DFT results

r2SCAN run on lithium tantalum nitride (LiTa2N3) (space group No. 71) finished: magnetic moment = 0.00 μB/atom
r²SCANh run on zinc molybdenum nitride (Zn3MoN4) (space group No. 31) finished: magnetic moment = 0.00 μB/atom
r2SCAN run on vanadium manganese silicide (V6MnSi) (space group No. 200) finished: magnetic moment = 0.01 μB/atom
r2SCAN run on barium copper zirconium fluoride (Ba2CuZr3F20) (space group No. 1) (remark: the magnetic order is undecided) finished: magnetic moment = 0.12 μB/atom
r²SCAN+rVV10 run on Bi2SeS2 (space group No. 166) finished: magnetic moment = 0.00 μB/atom
r2SCAN run on Nd4Pt3Ga16 intermetallic (space group No. 123) (remark: 4f moments left out) finished: magnetic moment = 0.00 μB/atom
HSE06 run on Na8Tl7Ni8GaF48 (space group No. 149) (remark: the magnetic order is undecided) finished: magnetic moment = 0.00 μB/atom
r²SCAN+rVV10 run on Ca8Zn4Ge5Si3O28 (space group P1) finished: magnetic moment = 0.00 μB/atom